Computed values

Formula, Space group, Functional, Result
monoclinic BaWO4, "P21/c, #14", r2SCAN meta-GGA, electron mass parallel to the b-axis 3.5 mₑ; effective mass of electrons at an angle of 13° to the crystallographic a axis 5.2 mₑ; effective electron mass at 13° to the ab-plane normal 18 mₑ
Sr2CoWO6, C2/m, r²SCAN+U, electron mass parallel to the b-axis 0.98 mₑ; effective electron mass at 19° to the ab-plane normal 1.9 mₑ
hexagonal NaSnN, "P63mc, #186", r²SCAN+rVV10, in-plane (ab) electron effective mass 0.24 mₑ; me*[001] 0.22 mₑ
rhombohedral LiNpBr6, "R-3, #148", r²SCAN+rVV10, in-plane (ab) electron effective mass 6.6 mₑ; me*[001] 39 mₑ
monoclinic Sn5(BF4)F9, "P21/c, #14", r²SCAN+rVV10, electron mass 9° off the c-axis 2.7 mₑ; electron mass parallel to the b-axis 7.4 mₑ; me* at 9° from the (100) plane normal 7.8 mₑ
monoclinic NH4WCl6, "C2/c, #15", r²SCAN+U+rVV10, conduction-band effective mass along a 1.8 mₑ; electron mass parallel to the b-axis 5.5 mₑ
monoclinic Ba2Cu2PaSe5, "C2/m, #12", r²SCAN+rVV10, effective mass of electrons in the [10−1] direction 0.46 mₑ; electron mass parallel to the b-axis 0.66 mₑ; electron mass 22° off the [101] direction 1.2 mₑ
orthorhombic BaLaCuS3, "Pnma, #62", r²SCAN+rVV10, electron mass parallel to the b-axis 0.41 mₑ; conduction-band effective mass along a 0.95 mₑ; me*[001] 0.96 mₑ
Cs2Li2SnCl6, C2/m, r²SCAN+rVV10, effective electron mass at 6° to the ab-plane normal 0.62 mₑ; electron mass parallel to the b-axis 0.88 mₑ; effective mass of electrons at an angle of 6° to the crystallographic a axis 1.5 mₑ
orthorhombic MgMn3Se4, "Pmn21, #31", r²SCAN+rVV10, electron mass parallel to the b-axis 2.6 mₑ; me*[001] 11 mₑ; conduction-band effective mass along a 15 mₑ
Y3GeO7, C2221, r2SCAN meta-GGA, me*[001] 3.8 mₑ; electron mass parallel to the b-axis 5.6 mₑ; conduction-band effective mass along a 7.6 mₑ
rhombohedral Li2BiIO6, "R-3, #148", r2SCAN meta-GGA, in-plane (ab) electron effective mass 1.0 mₑ; me*[001] 0.51 mₑ
Li2SnCl6, P-31m, r²SCAN+rVV10, in-plane (ab) electron effective mass 0.97 mₑ; me*[001] 0.77 mₑ
hexagonal Ca(OH)Br, "P63mc, #186", r2SCAN meta-GGA, in-plane (ab) electron effective mass 0.39 mₑ; me*[001] 0.35 mₑ
orthorhombic MgNiTiO(PO4)2, "Pnma, #62", r²SCAN+U, electron mass parallel to the b-axis 5.2 mₑ
orthorhombic Cs2Ag2ZrSe4, "C222, #21", r²SCAN+rVV10, conduction-band effective mass along a 0.49 mₑ; me*[001] 0.72 mₑ; electron mass parallel to the b-axis 0.75 mₑ